Computed values

## PtZn$_{2}$ (P-3m1, trigonal)
PBEsol results
density of states N(E) averaged over approximately E$_{F}$ ± 0.2 eV: 0.403 states/eV per atom
mean Fermi speed: 7.993 10⁵ m/s

## Hf$_{4}$BN$_{3}$ (Pm-3m, cubic)
LAK results
density of states N(E) averaged over approximately E$_{F}$ ± 0.2 eV: 0.249 states/eV per atom

## ordered Sn$_{0.1}$Si$_{0.9}$ (R3m, rhombohedral), at the lattice parameters of GeSi$_{9}$
r2SCAN results
density of states N(E) averaged over approximately E$_{F}$ ± 0.2 eV: 0.063 states/eV per atom

## Au4In3 (I4/mmm)
PBEsol results
density of states N(E) averaged over approximately E$_{F}$ ± 0.2 eV: 0.282 states/eV per atom

## Hf$_{2}$Sn (I4/mcm, tetragonal)
OFR2 results
density of states N(E) averaged over approximately E$_{F}$ ± 0.2 eV: 0.354 states/eV per atom

## LuNi$_{2}$P$_{2}$ (P-3m1, trigonal)
SCAN+rVV10 results
density of states N(E) averaged over approximately E$_{F}$ ± 0.2 eV: 0.735 states/eV per atom

## TaW (Cmmm, orthorhombic)
BLYP results
density of states N(E) averaged over approximately E$_{F}$ ± 0.2 eV: 0.776 states/eV per atom
mean Fermi speed: 6.295 10⁵ m/s

## LaIrSiP (P4/nmm)
LDA results
density of states N(E) averaged over approximately E$_{F}$ ± 0.2 eV: 0.361 states/eV per atom

## CaCu (Cmcm, orthorhombic)
LDA results
density of states N(E) averaged over approximately E$_{F}$ ± 0.2 eV: 0.520 states/eV per atom
mean Fermi speed: 5.668 10⁵ m/s

## NiB$_{4}$ (R-3m, rhombohedral), (0001) in-plane biaxial strain of +2%
r2SCAN results
density of states N(E) averaged over approximately E$_{F}$ ± 0.2 eV: 0.169 states/eV per atom
strain energy: 7.602 meV per atom
average in-plane stress (tensile positive): 8.141 GPa

## MoTa$_{3}$ (Immm, orthorhombic), 8 GPa
LDA (VWN)+SOC results
density of states N(E) averaged over approximately E$_{F}$ ± 0.2 eV: 0.915 states/eV per atom
mean Fermi speed: 4.648 10⁵ m/s

## BaPtAlSn$_{2}$ (Imm2, orthorhombic)
HSE06 results
density of states N(E) averaged over approximately E$_{F}$ ± 0.2 eV: 0.266 states/eV per atom